Computed values

Within vdW-DF-C09, Ti<sub>3</sub>MoWAl (space group #139) is found to have a computed band-gap energy of 0.00 eV.

Cs<sub>2</sub>BaMnBr<sub>6</sub> (space group #164) was studied in DFT (r2SCAN), where its computed band-gap energy equals 3.11 eV.

chalcopyrite CuGaSe2 (space group I-42d) was studied in PBE0, where its computed band-gap energy equals 1.97 eV. As measured, it has a band gap of 1.68 eV (chalcopyrite).

Within hybrid DFT (HSE06), scheelite-type LuAsO<sub>4</sub> is found to have a computed band-gap energy of 5.87 eV.